formula & symmetry & theory & theoretical smallest direct gap [eV] \\
\hline
Al3BAs4 & R3m & rSCAN & 0.650 \\